PbFe2SnO6 (R3), -2.4% uniaxial strain along [0001], other dimensions held | DFT-PBEsol | calculated smallest valence-to-conduction band gap at the same k-point 0.384 eV
tetragonal barium titanate | PBE0 | calculated smallest valence-to-conduction band gap at the same k-point 4.478 eV [experiment: smallest direct gap 3.05 eV (298 K, optical absorption)]
Sn2GeSiO8 (Imm2) | HSE06@PBE | calculated smallest valence-to-conduction band gap at the same k-point 3.152 eV
InAl5As6 (Cm) | GLLB-SC | calculated smallest valence-to-conduction band gap at the same k-point 2.229 eV
Sn2CO2 (I-4m2), at 3 GPa | DFT-PBE | calculated smallest valence-to-conduction band gap at the same k-point 0.157 eV
NaBiF2Br2 (P4mm), under biaxial strain of +1% in the (001) plane | DFT-HSE06 | calculated smallest valence-to-conduction band gap at the same k-point 2.531 eV
sodium bisulfate (NaHSO4) (P2_1/c), under +1.2% shear between [100] and [010] | DFT-PBE | calculated smallest valence-to-conduction band gap at the same k-point 5.509 eV
SnGeSi4 (Cm), [100] axis strained uniaxially by +2.4% | LAK | calculated smallest valence-to-conduction band gap at the same k-point 0.466 eV
galena (lead sulfide), under +2.4% shear between [001] and [110] | HSE06@PBE | calculated smallest valence-to-conduction band gap at the same k-point 0.839 eV [experiment: unstrained PbS (rocksalt, Fm-3m): smallest direct gap 0.41 eV (300 K, direct)]
SnSSe (P3m1) | GW (G0W0 from PBE) | calculated smallest valence-to-conduction band gap at the same k-point 1.468 eV
Ge2N2O (Cc), +0.5% uniaxial strain along [010] | optB86b-vdW | calculated smallest valence-to-conduction band gap at the same k-point 2.657 eV
ordered Mg0.5Zn0.5Te (R3m), at 0.5 GPa | HSE06@PBE | calculated smallest valence-to-conduction band gap at the same k-point 2.240 eV
SnSiC2 (P3m1), +1.2% biaxial strain in the (0001) plane | DFT-HSE06 | calculated smallest valence-to-conduction band gap at the same k-point 2.603 eV
zirconia (ZrO2) (P4_2/nmc) | AM05 | calculated smallest valence-to-conduction band gap at the same k-point 4.071 eV [experiment: ZrO2 (tetragonal, P42/nmc): smallest direct gap 5.87 eV (film, nanostructure, 5 nm layers in Al2O3 nanolaminate, Al2O3 absorption subtracted, optical transmission and reflection)]
ordered Sc0.5In0.5N (R-3m) | DFT-PBE | calculated smallest valence-to-conduction band gap at the same k-point 2.364 eV
cubic lanthanum aluminate (Pm-3m) | GW (G0W0 from PBEsol) | calculated smallest valence-to-conduction band gap at the same k-point 5.030 eV [experiment: LaAlO3 (perovskite, R-3c): band gap 5.6 eV]